Calculated properties

When Ag2 Ba1 Mg1 O8 V2 in P-3 is calculated with GGA-PBEsol, the volume is 13.3 Å³ per atom.
When SrZn2F6 in P-31m is calculated with WC, the volume is 14.2 Å³ per atom.